compound  symmetry  case  method  remark  result
stillwellite-type calcium borophosphate  -  (101̄0) slab, top layer O (out of CaO), then O, P, Ca (out of CaO) and O, from the bulk band edges  r²SCAN  -  electron affinity 1.05 eV
wurtzite ZnO  P63mc  N on O's site next to S on O's site  HSE06  N_O–S_O can rearrange into a lower defect  binding energy (positive if they attract) (Fermi level at mid-gap) 0.24 eV; binding energy (positive if they attract) (Fermi level at the conduction band's bottom) 0.01 eV; binding energy (positive if they attract) (between neutral defects) 0.24 eV
Ba₄Hf₃O₁₀  I4/mmm, no. 139  H interstitial, in the growth that favours it most  r2SCAN with HSE06 band edges  -  formation energy with Fermi level at valence band top (charge +1) -1.62 eV; formation energy with Fermi level at valence band top (charge -1) 4.88 eV
Mo3Al2C  P4132  (100) surface, ending in half a plane of MoC over Al  r²SCAN  -  outer atoms move out from slab middle (C) -0.75 Å; outer atoms move out from slab middle (Mo) -0.31 Å